First-principles data

Within SCAN0, LaNiO6At (P312, #149) (remark: doubtful) is found to have a calculated widest gap near the Fermi level of 2.201 eV. A neutral Ba monovacancy in Ba2TaO4 (I4/mmm, #139) (35-atom supercell, referenced to the pure elements) was studied in r²SCAN (remark: doubtful: it includes the strain energy of another functional's geometry), where its formation energy equals 0.53 eV. Within EAM (force field), Ag5Al4 (I4/mmm, #139) is found to have a bulk modulus of 104 GPa. Within r²SCAN, the (11-20) surface of Cd2Zn2Se3Te (R3m) (6.3 Å film) is found to have an ionization potential of 5.74 eV. Mg4RhPd2Au (R-3m) was studied in rev-vdW-DF2, where its density of states within about 0.2 eV of the Fermi level equals 0.422 states/eV per atom. Within SevenNet-l3i5 (machine-learned potential), ScMnPt2 (I4/mmm, #139) is found to have a lowest optical phonon at the zone centre (negative if imaginary) of 86.85 cm⁻¹. the (010) YScInN3 surface (Pmmn, #59) (slab thickness = 11.8 Å) was studied in HSE06, where its ionization potential equals 4.27 eV. Within HISS+SOC, the (100) BaRhPtIn2 surface (P4/nmm, #129) (slab thickness = 7.0 Å) is found to have a work function of 3.59 eV. Within r²SCAN, the (001) HfSnO4 surface (P2/c, #13) (slab thickness = 10.5 Å) is found to have an electron affinity of 4.04 eV. As substituting for Te in InGaSTe (P-6m2) (1 in 8) was studied in rVV10, where its substitution energy equals 0.62 eV. Within mBEEF, a neutral W vacancy (next to 3 S and 3 Se) in W3MoS6Se2 (P-6m2) (36-atom cell, from the pure elements) (remark: doubtful: it includes the strain energy of another functional's geometry) is found to have a formation energy of 5.41 eV. Within r2SCAN+rVV10, a substitutional Cr impurity at the Mo site in Mo3Te4 (R-3, #148) (substituted fraction x = 1/12) (remark: doubtful: it includes the strain energy of another functional's geometry) is found to have a substitution energy of 0.65 eV. Within HSE06, a neutral S monovacancy (site 6 of 6) in PbCdS2 (P1, #1) (24-atom supercell) is found to have a calculated widest gap near the Fermi level of 1.319 eV and a calculated gap between filled and empty levels of 1.319 eV. The (110) surface of Ru2PtNiAl4 (P4/mmm) (6.4 Å film) was studied in HSE12, where its work function equals 4.82 eV. Within PBEsol+DMFT, N substituting for C in TiMnGaC (P-6m2) (1 in 8) is found to have a largest lasting moment of a d shell in the paramagnet of 2.196 μB and a largest instantaneous moment of a d shell of 2.813 μB. A sheet of BiSbSe3 (Pmn2_1, #31) (1 layer thick) was studied in SG4 (remark: doubtful), where its hole mass (harmonic mean over directions) equals 0.575 m_e. Zn7Al (C2/m, #12) was studied in HSE06, where its density of states within about 0.4 eV of the Fermi level equals 0.286 states/eV per atom. A (11-20) film of Ni2Ga2Al (roughly 8 angstroms thick, using the ordered phase's crystallographic axes, outermost aluminum atoms replaced by tin) was studied in HSE06, where its density of states within about 0.2 eV of the Fermi level equals 0.313 states/eV per atom. Within HSE06, a substitutional Si impurity at the As site (site 1 of 3) in Ga7As6Sb (Cm, #8) (substituted fraction x = 1/12) is found to have a calculated widest gap near the Fermi level of 0.840 eV and a calculated gap between filled and empty levels of 0.000 eV. Within TM, β′-Mg9Si5 is found to have a density of states within about 0.4 eV of the Fermi level of 0.116 states/eV per atom. Within r²SCAN, a neutral Sb monovacancy (site 2 of 3) in Al6AsSb5 (Pmm2, #25) (48-atom supercell) is found to have a calculated widest gap near the Fermi level of 0.559 eV and a calculated gap between filled and empty levels of 0.000 eV. the (101) Ca4PtAu surface (P4/mmm, #123) (slab thickness = 12.1 Å) was studied in r2SCAN+D3(BJ), where its work function equals 2.72 eV. Within PBEsol, a neutral Mg-on-Zr antisite defect (site 2 of 2) in MgZr3 (Pmmn, #59) (32-atom supercell) is found to have a density of states within about 0.4 eV of the Fermi level of 1.068 states/eV per atom. Within r2SCAN+D4, Bi3Sb3O3AsS5 (Cmm2) (middle pair) (remark: doubtful) is found to have an interaction energy of the pair (negative for attraction) of 1.198 eV. Within r²SCAN, a substitutional Cl impurity at the O site (next to 1 Ir and 1 W) in NbWIrO9 (P3, #143) (substituted fraction x = 1/27) is found to have a lattice constant a of 5.402 Å, a lattice constant c of 6.693 Å, a mean distance from the doped site to its 2 nearest neighbours of 2.455 Å and a change in volume per atom of 2.464 %. Within PBEsol+DMFT, O substituting for N (next to 3 Ca and 3 Nb) in Ca4HfNb3N8 (R-3m) (12.5% O) is found to have a largest lasting moment of a d shell in the paramagnet of 0.183 μB and a largest instantaneous moment of a d shell of 1.567 μB. NbRhAu (I4mm, #107) was studied in PET-MAD-S 1.6 (machine-learned potential) (remark: doubtful: the cell is unstable against strain in DFT), where its elastic constant C11 equals 221.1 GPa, its elastic constant C12 equals 222.9 GPa, its elastic constant C13 equals 132.8 GPa, its elastic constant C33 equals 246.9 GPa and its elastic constant C44 equals 66.14 GPa. Within PBEsol, La6CO5 (C2/m, #12) is found to have a density of states within about 0.4 eV of the Fermi level of 0.379 states/eV per atom, a shear modulus (Hill average) of 66.21 GPa, a Young's modulus (Hill average) of 169.9 GPa, a Poisson's ratio (Hill average) of 0.283, a longitudinal speed of sound in a polycrystal of 5.416 km/s and a transverse speed of sound in a polycrystal of 2.978 km/s. A neutral C monovacancy in Ti3Hf2C2N3 (R-3m, #166) (40-atom supercell, referenced to the pure elements) was studied in r²SCAN, where its formation energy equals 1.68 eV. Within SevenNet-l3i5+D3(BJ) (machine-learned potential), a neutral Te monovacancy (site 1 of 5) in Bi3SbSTe5 (Cm, #8) (30-atom supercell, referenced to the pure elements) is found to have a formation energy of 1.35 eV. Li3PS3O (Cm, #8) was studied in PBEsol, where its bulk modulus equals 35 GPa. Within HISS, Hf5ZrP2As2 (Amm2, #38) is found to have a volume of 19.4 Å³ per atom.